Simulation summary

compound & case & theory & remark & result \\
\hline
clean Ru(0001) & bis(ethylcyclopentadienyl)ruthenium adsorbed on a full inhibitor layer of (3-aminopropyl)triethoxysilane (bound by APTES → SiC9H22NO3* + ½ H2; 1.3 per nm²), 1.57 nm² periodic slab model & transition-state theory on optB88-vdW//r²SCAN+rVV10 & not checked against measurements; with estimated vibrations & activation energy of non-dissociative desorption at 250 °C (Arrhenius) 1.06 eV; log10 of the molecular desorption rate constant in s⁻¹ at 150 °C 5.6; log10 of the molecular desorption rate constant in s⁻¹ at 250 °C 8.1; log10 of the molecular desorption rate constant in s⁻¹ at 350 °C 9.7 \\
amorphous InGaZnO4 with 6.9 OH per nm² & reaction O-H* + Ru(EtCp)2 → O-Ru(EtCp)* + EtCpH (Ru(EtCp)2 = bis(ethylcyclopentadienyl)ruthenium) at a full inhibitor layer of aniline (bound by aniline + OH* → C6H6N* + H2O; 4.3 per nm²), 1.16 nm² cell, gas at 10 Pa & transition-state theory on r²SCAN+rVV10 & not checked against measurements; a higher saddle may lie on the way; one patch of a glass that a learned potential made; the slab has a lower form; with estimated vibrations & Arrhenius activation energy referenced to the adsorbed state at 250 °C 3.86 eV; log10 of the prefactor of the reaction from the adsorbed state in s⁻¹ at 250 °C 12.7; log10 of the rate constant from the adsorbed state in s⁻¹ at 250 °C -24.5; log10 of the reverse rate constant in s⁻¹ at 250 °C 12.2; log10 of the reaction probability per impingement at T = 250 °C -36.5 \\
amorphous HfO2 with 6.7 F per nm² & MoO2Cl2 adsorbed on a full inhibitor layer of (dimethylamino)trimethylsilane (bound by SiMe3(NMe2) + F* → C2H6N* + SiC3H9F; 2.5 per nm²), less one molecule per cell,, 1.19 nm² cell & transition-state theory on optB88-vdW//r²SCAN+rVV10 & not checked against measurements; one patch of a glass that a learned potential made; the slab has a lower form; with estimated vibrations & activation energy of non-dissociative desorption at 400 °C (Arrhenius) 1.20 eV; log10 of the molecular desorption rate constant in s⁻¹ at 250 °C 6.5; log10 of the molecular desorption rate constant in s⁻¹ at 400 °C 9.1; log10 of the molecular desorption rate constant in s⁻¹ at 550 °C 10.7 \\
amorphous SiO2 with 4.1 OH per nm² & TiI4 adsorbed on a full inhibitor layer of (dimethylamino)trimethylsilane (bound by SiMe3(NMe2) + H* → SiC3H9* + C2H7N; 2.8 per nm²), 1.45 nm² cell & HSE06-D3(BJ)//r²SCAN+rVV10 & not checked against measurements; one patch of a glass that a learned potential made; the slab has a lower form & adsorption energy for molecular (undissociated) adsorption, negative if favorable -0.70 eV \\
bare W(110) & reaction MoCl5 → MoCl4* + Cl* at a full inhibitor layer of phenylphosphonic acid (bound by PhPO3H2 → PC6H6O3* + ½ H2; 2.0 per nm²), 1.48 nm² cell & optB88-vdW//r²SCAN+rVV10 & not checked against measurements; from a constrained structure, not a true saddle & ETS relative to the separated reactants 0.43 eV; shift of the transition-state energy by the inhibitor, inhibited less uninhibited surface, each at its best site 6.43 eV \\
clean TiN(100) surface & reaction [C2H5S]* + Mo(CO)6 → [C2H5S]Mo(CO)5* + CO at a full inhibitor layer of ethanethiol (bound by EtSH → C2H5S* + ½ H2; 5.0 per nm²), 1.78 nm² periodic slab model & optB88-vdW//r²SCAN+rVV10 & not checked against measurements; other bonds change too & ΔE_rxn (separated reactants → adsorbed products) 0.47 eV; overall reaction energy, separated reactants to separated products 0.49 eV \\
(2×1)-O/Mo(110) with 1/2 ML of O at 3-fold sites & reaction Ru(tmm)(CO)3 → Ru(tmm)(CO)2* + CO* (Ru(tmm)(CO)3 = tricarbonyl(trimethylenemethane)ruthenium), 1.12 nm² periodic slab model & r²SCAN+rVV10 & not checked against measurements & ΔE_rxn (separated reactants → adsorbed products) -1.22 eV \\
amorphous WO3 with 4.1 OH per nm² (a model of tungsten's native oxide), carrying the product of O-H* + MoOCl4 → O-MoOCl3* + HCl & H2 adsorbed, 1.46 nm² cell, gas at 10 Pa & transition-state theory on r²SCAN+rVV10 & not checked against measurements; one patch of a glass that a learned potential made; the precursor's own reaction is doubtful; the reference surface relaxed to a lower form & log10 of the equilibrium fractional coverage by the intact molecule at 250 °C, ignoring reactions -7.6 \\
amorphous Si2N2O (1.7 NH2/nm², 3.4 OH/nm², 3.4 NH/nm²) & reaction N-H* + MoCl5 → N-MoCl4* + HCl, lateral cell area 1.18 nm², under 10 Pa of gas & transition-state theory on optB88-vdW//r²SCAN+rVV10 & r2SCAN+rVV10 missed its lab check on sticking probabilities; includes a surface proton's move; its edge-sharing tetrahedra may be unusually reactive; one patch of a glass that a learned potential made; the slab has a lower form; with estimated vibrations & Arrhenius activation energy referenced to the adsorbed state at 250 °C 0.85 eV; log10 of the rate constant from the adsorbed state in s⁻¹ at 250 °C 4.7 \\
amorphous Al2O3 with 7.2 OH per nm² & reaction O-[C10H23Si]* + MoO2Cl2 → O-MoOCl2(O[C10H23Si])* at a full inhibitor layer of (dimethylamino)dimethyl(octyl)silane (bound by SiMe2(nOct)(NMe2) + H* → SiC10H23* + C2H7N; 2.7 per nm²), 1.11 nm² cell & HSE06-D3(BJ)//r²SCAN+rVV10 & not checked against measurements; one patch of a glass that a learned potential made; the slab has a lower form & ΔE_rxn (separated reactants → adsorbed products) -1.10 eV \\
clean Cu(111) & reaction Ru(tmm)(CO)3 → Ru(tmm)(CO)2* + CO* (Ru(tmm)(CO)3 = tricarbonyl(trimethylenemethane)ruthenium) at a full inhibitor layer of 1-hexene (bound by BuCHCH2 → C6H11* + ½ H2; 2.7 per nm²), 1.48 nm² periodic slab model & optB88-vdW//r²SCAN+rVV10 & not checked against measurements; the inhibitors move aside, over an unknown barrier & ΔE_rxn (separated reactants → adsorbed products) -0.17 eV \\
clean Co(0001) & MoCl5 adsorbed on a full inhibitor layer of butylphosphonic acid (bound by BuPO3H2 → PC4H10O3* + ½ H2; 5.4 per nm²), less one molecule per cell,, 1.47 nm² periodic slab model & transition-state theory on rev-vdW-DF2//r²SCAN+rVV10 & not checked against measurements; each molecule is taken to wait as the bound ion; it binds more strongly between the inhibitors; the adsorbed precursor is ionized, so this holds only at about one per cell; with estimated vibrations & activation energy of non-dissociative desorption at 400 °C (Arrhenius) 1.04 eV; log10 of the molecular desorption rate constant in s⁻¹ at 250 °C 6.8; log10 of the molecular desorption rate constant in s⁻¹ at 400 °C 9.1; log10 of the molecular desorption rate constant in s⁻¹ at 550 °C 10.5 \\